NbMoGe2Sb2 (Pmma) by r2SCAN -> total magnetic moment per atom 0.0 μ_B/atom
Lu15RuW8O48 (P2) by r2SCAN (remark: the magnetic order is undecided) -> total magnetic moment per atom 0.1 μ_B/atom